{"formula": "Ru at the Σ7 (321)[-111] symmetric tilt grain boundary in fcc Cu", "case": "substituting on the most compressed Cu site, one solute atom per 0.96 nm²", "xc": "r²SCAN", "remark": "this method missed its lab check", "segregation energy from substitutional solution in bulk copper (negative when the solute is bound) [eV]": 0.43}